DFT results

Formula, System, Functional, Remark, Result
a-SiO₂ carrying 1.4 free OH nm⁻², "ligand transfer O* + SF4 → O-SF3* + F*, which hands F to a top Si atom (originally bonded to 4 O), 1.45 nm² surface cell", RPBE//r²SCAN+rVV10, "not checked against measurements; one patch of a glass that a learned potential made; the site is in a strained three-membered ring; the surface is metastable, as it has a lower form", adsorption energy of the unreacted molecule (negative = exothermic) 0.18 eV
silicon (100) surface in the 2×1 reconstruction with one hydrogen atom at each end of every dimer, "etch step (*O)(*Si)(*SiH)SiH + HCl(g) → (*Si)(*SiH)SiHCl + *OH (HCl breaking the Si-O back bond; O inserted in one of its back bonds), 1.18 nm² surface cell", HSE06-D3(BJ)//r²SCAN+rVV10, not checked against measurements, adsorption energy of the pre-reaction complex (negative if exothermic) -0.34 eV; ΔE (separated reactants → product) 0.46 eV